Calculated properties

orthorhombic ZrNbTi$_2$N$_4$ [Pmm2, No. 25]
functional: PET-OMat-S (machine-learned potential)
average volume per atom: 10.6 A^3/atom

orthorhombic YSF [Pnma, No. 62], -3% equibiaxial strain in (001), other strain components zero
functional: r2SCAN
strain energy: 16.26 meV atom⁻¹
average in-plane stress (tensile positive): -4.543 GPa

Mg2InN [R-3m]
functional: optB86b-vdW
average volume per atom: 17.0 A^3/atom

TiGeSi2O8 [Immm]
functional: r2SCAN
effective mass of electrons: 1.17 m_0

trigonal Hg$_3$Zn$_3$S$_4$Se$_2$ [P3m1, No. 156]
functional: TASK
effective mass of electrons: 0.14 m_0

Ca2Au2Ag2SiGe3 [C2]
functional: PBEsol
average volume per atom: 19.5 A^3/atom

Hf3NbRh2 [P4/mmm]
functional: PBEsol
second-order elastic constant C$_{33}$: 248.8 GPa
second-order elastic constant C$_{44}$: 66.13 GPa
polarization-averaged intraband plasma energy: 4.522 eV
ab-plane unscreened plasma frequency: 5.187 eV
intraband plasma frequency ω$_p$ (E ∥ c): 2.743 eV
direction-averaged resistivity scaling figure of merit (ρ$_{0λ}$): 11.56 10⁻¹⁶ Ω m²

trigonal NaLiMgS$_2$ [P3m1, No. 156]
functional: TASK
remark: doubtful
directionally averaged hole effective mass (harmonic mean): 1.278 m_0

hexagonal PdIn [P6/mmm, No. 191]
functional: PBEsol
electrical resistivity at 300 K: 9.4 μΩ cm

ZrNbAl4 [P6/mmm]
functional: SevenNet-0 (machine-learned potential)
remark: doubtful: the cell and its end members may not have kept one structure
NbAl$_2$–ZrAl$_2$ mixing energy (P6/mmm endmembers as reference): -22.93 meV atom⁻¹

orthorhombic W$_2$InGaO$_8$ [Imm2, No. 44], at p = 1.5 GPa
functional: r2SCAN
remark: without LO-TO splitting
ω$_{max}$(Γ): 779 cm-1

PbSiGe2 [C2/m], +2% uniaxial strain along [010]
functional: r2SCAN
DOS within ~0.2 eV of E$_F$: 0.048 states/eV per atom
strain energy: 2.852 meV atom⁻¹
σ (uniaxial, tension positive): 1.723 GPa

Ru2NiAl3 [Cmmm]
functional: r2SCAN
electrical resistivity at 300 K: 4.9 μΩ cm

antifluorite Rb2O [Fm-3m]
functional: r2SCAN
remark: without LO-TO splitting
ω$_{max}$(Γ): 179 cm-1

tetragonal Ba$_2$SrRuO$_6$ [I4/m, No. 87], (001) biaxial strain, ε = -1%
functional: HSE06
remark: not the ground state
average volume per atom: 15.2 A^3/atom

trigonal ZrSnPt$_3$Se$_{10}$ [P3m1, No. 156], at p = 1.5 GPa
functional: r²SCAN+D3(BJ)
lowest optical-branch frequency at the BZ center (negative for an imaginary mode): 20.66 cm-1

Mg4RhAg [P4/mmm]
functional: r2SCAN
electrical resistivity at 300 K: 6.0 μΩ cm

trigonal HgZn$_7$Se$_8$ [P3m1, No. 156]
functional: PBEsol
formation enthalpy: -0.60 eV per atom

hexagonal IrRhZn$_4$Si$_2$ [P$\bar{6}$m2, No. 187]
functional: PBEsol
incompressibility: 161 GPa

cubic VAl$_3$ [Pm$\bar{3}$m, No. 221], at p = 12 GPa
functional: HSE06
calculated energy band gap: 0.00 eV
lab value: VAl3 (I4/mmm) at ambient pressure: band gap = 0 eV (metallic, no gap)

rhombohedral Er$_2$BiTe [R$\bar{3}$m, No. 166]
functional: PBEsol
average volume per atom: 30.5 A^3/atom

trigonal Hg$_6$S$_3$SeTe$_2$ [P3m1, No. 156]
functional: PET-OMAD-S (machine-learned potential)
lowest optical-branch frequency at the BZ center (negative for an imaginary mode): 14.53 cm-1

cubic PbSe$_2$ [Pa$\bar{3}$, No. 205]
functional: PBEsol
average volume per atom: 30.4 A^3/atom

tetragonal LaWN$_2$ [P4/mmm, No. 123]
functional: TM
average volume per atom: 14.2 A^3/atom

cubic HfGe$_5$N$_8$ [F$\bar{4}$3m, No. 216]
functional: r2SCAN
static k value: 16.7

monoclinic CsNaO$_2$Cl [Cm, No. 8]
functional: r2SCAN
average distance from the Na site to its 7 nearest neighbors: 2.694 Å

perovskite KMgF3 [Pm-3m], +2.25% shear strain between [001] and [110]
functional: HSE06
calculated energy band gap: 9.45 eV

layered LiMoO$_2$ [R$\bar{3}$m, No. 166], at p = 6 GPa
functional: PET-OMat-S (machine-learned potential)
lowest optical-branch frequency at the BZ center (negative for an imaginary mode): 276.9 cm-1

BeZnSe2 [P-4m2], -2% uniaxial strain along [001]
functional: PBEsol on HSE06 bands with spin–orbit coupling
orientation-averaged electron mobility at 300 K: 221.2 cm²/(V s)
electron mobility parallel to the applied stress at 300 K: 155.5 cm²/(V s)
electron mobility μ$_e$ at 300 K averaged over directions normal to the stress axis: 254.0 cm²/(V s)
p-type carrier mobility at 300 K (orientational average): 111.7 cm²/(V s)
hole mobility along the stress direction at 300 K: 93.16 cm²/(V s)
average μ$_h$ normal to the stress axis at 300 K: 120.9 cm²/(V s)

orthorhombic RbTlGeCl$_5$Br [Imm2, No. 44]
functional: PET-OMAD-S (machine-learned potential)
G$_H$: 7.19 GPa
Young's modulus E in the Hill approximation: 18.59 GPa
maximum zone-centre phonon frequency ω$_{max}$ of the modelled cell: 299.7 cm-1
Rb$_2$GeCl$_5$Br–Tl$_2$GeCl$_5$Br mixing energy (I4mm endmembers as reference): 1.030 meV atom⁻¹
ν (Hill average): 0.293
longitudinal sound speed in the polycrystalline material: 2.399 km s⁻¹

monoclinic InAuAs$_2$ [P2/m, No. 10]
functional: LDA
calculated energy band gap: 0.00 eV

BeZnS2 [Pmc21]
functional: HSE06
calculated energy band gap: 4.36 eV